Calculated properties

| Crystal | Case | Theory | Remark | Energy change on reactive adsorption of the gas-phase molecule (negative if exothermic) [eV] |
|---|---|---|---|---|
| AlCl₃ adsorbate on a bare m-HfO₂(001) slab | coverage 0.95 per nm², reacted: split into AlCl2 (on Hf and O) and Cl (on Hf), 1 Al-Cl bond opened | HSE06-D3//r2SCAN+rVV10 | not checked against measurements; counts from the monomer, though the vapour can be largely dimers; the surface is metastable, as it has a lower form; other products may be lower | -5.31 |
| HF molecule adsorbed on the bare (001) facet of W₂N in the tetragonal β-Mo₂N structure | coverage 0.68 per nm², reacted: split into F (on W) and H (on W), 1 F-H bond opened | RPBE | the same calculation in r2SCAN+rVV10 missed its lab check; the surface is metastable, as it has a lower form; other products may be lower | -2.13 |
| MgCp2 adsorbed on Ge(100)-(2×1), with one Cl on each dimer atom | coverage 0.78 per nm², reacted: MgC10H10Cl (with Cl from the surface, on Cl and Ge), 4 Mg-C bonds opened | RPBE-D3//r2SCAN+rVV10 | not checked against measurements; other products may be lower | -0.75 |
| ZnEt2 adsorbed on bare α-Al2O3(0001) | coverage 0.73 per nm², reacted: split into ZnC2H5 (on O) and C2H5 (on Al), 1 Zn-C bond opened | rev-vdW-DF2//r2SCAN+rVV10 | not checked against measurements; other products may be lower | -2.16 |
| SiH2(NEt2)2 adsorbed on Ru(0001), with a quarter layer of O in hcp hollows (2×2) | coverage 0.57 per nm², reacted: split into SiC8H20N2 (on O and Ru) and 2 × H (on Ru), 2 Si-H bonds opened | rev-vdW-DF2 | not checked against measurements; other products may be lower | -3.01 |
| SiH₄ on Mo(110) precovered with 0.5 ML O in threefold hollow sites, (2×1) cell | coverage 0.89 per nm², reacted: split into SiH3 (on O) and H (on Mo), 1 Si-H bond opened | rev-vdW-DF2 | not checked against measurements; other products may be lower | -1.16 |
| SiH3(NMe2) adsorbed on fluorinated rutile TiO2(110), with 5.2 terminal F and 5.2 bridging F per nm² | coverage 0.87 per nm², reacted: its Si on 2 F, rearranged, and in the adsorbate 1 Si-H bond opened and 1 N-H bond formed | RPBE-D3//r2SCAN+rVV10 | not checked against measurements; electrons probably enter the slab's conduction band, so it's sensitive to the cell and method; depends on the slab's thickness; the surface is metastable, as it has a lower form; other products may be lower | -3.25 |
| Ti(NMe2)4 adsorbed on β-Si3N4(0001) with 6.0 OH and 6.0 NH per nm² | coverage 0.67 per nm², reacted: TiC8H25N4 (with H from the surface, on O) | RPBE-D3//r2SCAN+rVV10 | not checked against measurements; the surface is metastable, as it has a lower form; other products may be lower | -1.50 |
| Cl₂ on mono-H-terminated Si(100)-(2×1), both dimer atoms carrying one H each | coverage 0.85 per nm², reacted: split into 2 × Cl (on Si), 1 Cl-Cl bond opened | ωB97M-V//r2SCAN+rVV10 | not checked against measurements; other products may be lower | -3.75 |
| adsorbed XeF₂ on clean AlN(101̄0) | coverage 1.08 per nm², reacted: split into Xe (on Al) and 2 × F (on Al), 2 Xe-F bonds opened | rev-vdW-DF2//r2SCAN+rVV10 | not checked against measurements | -6.18 |
| acetic acid adsorbed on bare β-Ga2O3(010) | coverage 0.73 per nm², reacted: split into C2H3O2 (on Ga) and H (on O), 1 O-H bond opened | ωB97M-V//r2SCAN+rVV10 | the surface is metastable, as it has a lower form; other products may be lower | -3.43 |
| Cr(CO)6 adsorbed on bare RuAl(110) | coverage 1.00 per nm², reacted: split into CrC5O5 (on Al and Ru) and CO (on Al and Ru), 2 Cr-C bonds opened and 1 Cr-O bond formed | rev-vdW-DF2 | the same calculation in r2SCAN+rVV10 missed its lab check; other products may be lower | -3.85 |
| SiBr₄ on clean CoSi₂(111) with a Si-Co-Si trilayer termination | coverage 0.91 per nm², reacted: split into SiBr2 (on Co and Si) and 2 × Br (on Co and Si), 2 Br-Si bonds opened | rev-vdW-DF2 | not checked against measurements; other products may be lower | -1.90 |
| ZrCp(NMe2)3 adsorbed on α-cristobalite SiO2(101) with 4.9 single silanols per nm² | coverage 0.61 per nm², reacted: ZrC11H24N3 (with H from the surface, on O) | r2SCAN+rVV10 | this method missed its lab check; other products may be lower | -2.36 |
| N2O adsorbed on bare C54-TiSi2(001) | coverage 0.64 per nm², reacted: split into N2 (on Ti) and O (on Si and Ti), 1 N-O bond opened | r2SCAN+rVV10 | not checked against measurements; the thin slab distorts; the surface is metastable, as it has a lower form; other products may be lower | -5.30 |
| SiCl₄ on clean Al(111) | coverage 0.91 per nm², reacted: split into SiCl3 (on Al) and Cl (on Al), 1 Si-Cl bond opened | rev-vdW-DF2 | the same calculation in r2SCAN+rVV10 missed its lab check; other products may be lower | -1.24 |
| acetic acid adsorbed on hydroxylated wurtzite ZnO(10-10), with 3.0 terminal OH, 3.0 bridging OH and 3.0 H2O per nm² | coverage 0.75 per nm², reacted: split into C2H3O2 (on Zn) and H (on O), 1 O-H bond opened | r2SCAN+rVV10 | not checked against measurements; other products may be lower | -1.19 |
| COS adsorbed on bare Cu(111) | coverage 1.14 per nm², reacted: split into CO (on Cu) and S (on Cu), 1 S-C bond opened | vdW-DF2 | the same calculation in r2SCAN+rVV10 missed its lab check; other products may be lower | -0.96 |
| AlEt3 adsorbed on Si0.5Ge0.5(100), with OH on each dimer's Si and H on its Ge, on alternate sides of the row | coverage 0.82 per nm², reacted: split into AlC4H11O (with OH from the surface, unbound) and C2H5 (on Si), 1 Al-C bond opened | rev-vdW-DF2//r2SCAN+rVV10 | not checked against measurements; one random arrangement of the alloy; counts from the monomer, though the vapour can be largely dimers; other products may be lower | -1.60 |
| NF₃ adsorbed on OH-terminated amorphous InGaZnO₄ (6.9 OH nm⁻²) | coverage 0.86 per nm², reacted: split into NOF (with O from the surface, unbound), F (on Ga and Zn) and F (on Ga), 2 F-N bonds opened | ωB97M-V//r2SCAN+rVV10 | not checked against measurements; one small patch, and a learned potential made the glass; the surface is metastable, as it has a lower form; other products may be lower | -4.61 |
| atomic F adsorbed on hydroxylated rutile SnO2(110), with 4.7 terminal OH and 4.7 bridging OH per nm² | coverage 0.78 per nm², reacted: HF (with H from the surface, unbound) | ωB97M-V//r2SCAN+rVV10 | not checked against measurements; depends on the slab's thickness; other products may be lower | -1.10 |
| O2 adsorbed on bare cubic TaN(100), distorted | coverage 0.65 per nm², reacted: split into 2 × O (on Ta), 1 O-O bond opened | vdW-DF2 | the same calculation in r2SCAN+rVV10 missed its lab check; the thin slab distorts; the surface is metastable, as it has a lower form; other products may be lower | -8.85 |
| SiH₄ on O-precovered Ir(111) (quarter monolayer, fcc hollows, 2×2 periodicity) | coverage 0.98 per nm², reacted: split into SiH2 (on Ir and O) and 2 × H (on Ir), 2 Si-H bonds opened | rev-vdW-DF2 | not checked against measurements; other products may be lower | -2.26 |
| TMGa precursor adsorbed on a bare (111)-oriented Cu₂O substrate | coverage 0.81 per nm², reacted: split into GaC2H6 (on O) and CH3O (with O from the surface, unbound), 1 Ga-C bond opened | rev-vdW-DF2//r2SCAN+rVV10 | not checked against measurements; other products may be lower | -2.11 |
| Cl₂ on clean Co(0001) | coverage 1.19 per nm², reacted: split into 2 × Cl (on Co), 1 Cl-Cl bond opened | RPBE | the same calculation in r2SCAN+rVV10 missed its lab check | -3.86 |
| H₂O on clean Nb(110) | coverage 0.81 per nm², reacted: split into OH (on Nb) and H (on Nb), 1 O-H bond opened | vdW-DF2 | the same calculation in r2SCAN+rVV10 missed its lab check; other products may be lower | -2.78 |
| HCl adsorbed on bare bixbyite Y2O3(111) | coverage 0.52 per nm², reacted: split into Cl (on Y) and H (on O), 1 Cl-H bond opened | r2SCAN+rVV10 | not checked against measurements; other products may be lower | -3.52 |
| O₃ adsorbed on a freestanding MoS₂ monolayer with one S vacancy per 16 top-layer S sites | coverage 0.72 per nm², reacted: split into O (on Mo) and O2 (unbound), 1 O-O bond opened | RPBE-D3//r2SCAN+rVV10 | not checked against measurements; other products may be lower | -5.43 |
| hexafluorobutadiene adsorbed on TiN(111), with a full layer of O in the places of the next N, and H on one O in three | coverage 1.08 per nm², reacted: split into C4HF5 (with H from the surface, unbound) and HF (with H from the surface, unbound), 1 C-F bond opened | rev-vdW-DF2 | not checked against measurements; an idealized termination; other products may be lower | -2.27 |